{"formula": "BaSc₂S₄", "sg": "Pmma", "case": "temperature: 300", "xc": "Boltzmann equation in PET-MAD, on a structure that the potential relaxed and DFT didn't", "share of the lattice thermal conductivity that is tunnelling between modes at 300 K by the Boltzmann equation in a learned potential [%]": 4, "share of the heat-carrying phonons' scattering that is by four-phonon collisions at 300 K by the Boltzmann equation in a learned potential [%]": 5, "free path beyond which half of the heat is carried at 300 K by the Boltzmann equation in a learned potential [nm]": 16.6}
{"formula": "K2VF7", "sg": "Pmmn", "xc": "r2SCAN+rVV10", "density [g/cm³]": 2.97, "cohesive energy [eV/atom]": 4.37}
{"formula": "LuY₃C₄Cl₄", "sg": "Cm", "xc": "r2SCAN+rVV10", "mean plasma frequency within the layers [eV]": 4.87}
{"formula": "Rb2Ti6O13", "sg": "C2/m", "xc": "HSE06", "electronic permittivity": 4.38, "lowest optical vibration at Γ [cm⁻¹]": 70, "highest vibration at Γ, with the longitudinal shift [cm⁻¹]": 961}
{"formula": "Hg₂InNbF₆", "sg": "P-31m", "xc": "r2SCAN+rVV10", "net magnetic moment [μB per atom]": 0.00}
{"formula": "La₂O₂(SO₄) (lanthanum oxysulfate)", "sg": "C2/c", "xc": "r2SCAN+D4", "density [g/cm³]": 5.49, "energy above competing phases [meV/atom]": -130, "experimental value": "density = 5.58 g/cm³ (X-ray density)"}
{"formula": "RbK₂Au₃Sb₂", "sg": "R-3m", "xc": "r2SCAN+rVV10", "formation energy [eV per atom]": -0.52}
{"formula": "Sr₄SnSi₃", "sg": "Pmm2", "xc": "r²SCAN", "density [g/cm³]": 3.89, "energy above competing phases [meV/atom]": 32, "cohesive energy [eV/atom]": 3.63, "states at Fermi level [per eV per atom]": 0.32}
{"formula": "Sc₂Se₃ (scandium(III) selenide)", "sg": "Immm", "xc": "r²SCAN", "volume [Å³ per atom]": 24.5}
{"formula": "Pb2WO5", "sg": "C2/m", "xc": "r²SCAN", "density [g/cm³]": 7.98, "energy above competing phases [meV/atom]": 4, "cohesive energy [eV/atom]": 5.35}
{"formula": "LaCuAsI", "sg": "P-3m1", "xc": "r²SCAN", "density [g/cm³]": 5.84, "energy above competing phases [meV/atom]": 46, "cohesive energy [eV/atom]": 4.18}
{"formula": "Pd₃CdPb₂", "sg": "P6/mmm", "xc": "GGA-PBEsol", "resistivity at 300 K [μΩ cm]": 27.5}